Simulation summary

Crystal & Space group & Functional & ΔH_f [eV atom⁻¹] \\
\hline
Mn₅Al₂Si₃ & No. 47 & r2SCAN & -0.27 \\
GeS₃ & No. 5 & r²SCAN+rVV10 & -0.28 \\
WOSe & Pmm2 & r²SCAN+rVV10 & -1.22 \\
NaNiCoVO₆ & No. 5 & r²SCAN+U & -1.65 \\
HgBH3Te & Pnma & r²SCAN+rVV10 & -0.01 \\
Zr₂SnO₆ & No. 14 & r²SCAN+rVV10 & -3.14 \\
BeAlO(PO₄) & No. 62 & HSE06 & -2.75 \\
MgZnBeS₃ & No. 33 & r²SCAN+rVV10 & -1.25 \\
GeSe₂S & No. 14 & r2SCAN & -0.23 \\
MgTcO₃ & No. 161 & r2SCAN & -2.18 \\
MgMnGe & No. 129 & r2SCAN & -0.31 \\
InCrBr₇ & No. 2 & r²SCAN+U+rVV10 & -0.85 \\
CaV₂O₅ & No. 59 & r²SCAN+U & -2.81 \\
NiSi₃ & No. 63 & r2SCAN & -0.05 \\
YFeAsO6 & P312 & r²SCAN+U+rVV10 & -2.17 \\
Rh₂Se₃ & No. 167 & r²SCAN+rVV10 & -0.51 \\